DFT results

formula & case & theory & remark & common logarithm of the net per-site reaction rate in s⁻¹ at 150 °C, competition from other reactions ignored & common logarithm of the net per-site reaction rate in s⁻¹ at 250 °C, competition from other reactions ignored & common logarithm of the net per-site reaction rate in s⁻¹ at 350 °C, competition from other reactions ignored \\
\hline
clean a-HfO₂ surface & reaction [C6H7N]* + HfCl4 → [C6H7N]·HfCl4* at a full inhibitor layer of aniline (bound by aniline → C6H6N* + H*; 1.7 per nm²), 1.19 nm² cell, gas at 10 Pa & transition-state theory on HSE06-D3(BJ)//r²SCAN+rVV10 & not checked against measurements; an unconfirmed saddle; one patch of a glass that a learned potential made; the product can fall back, so it assumes a further step that takes 1 s; with estimated vibrations & -9.6 & -7.8 & -6.5 \\